| compound | case | theory | Si-F distance at the transition state (a bond that the reaction forms) [Å] | O-H distance at the transition state (a bond that the reaction forms) [Å] | F-H distance at the transition state (a bond that the reaction breaks) [Å] | Si-O distance at the transition state (a bond that the reaction breaks) [Å] | lower bound on the transition state's imaginary frequency [cm-1] |
|---|---|---|---|---|---|---|---|
| α-cristobalite SiO2(101) with 4.9 OCH3 per nm² | etch step (*O)3Si(OCH3) + HF(g) → (*O)3SiF + CH3OH(g) (HF replacing OCH3), 1.63 nm² cell | r²SCAN+rVV10 | 2.01 | 1.08 | 1.31 | 1.77 | 368 |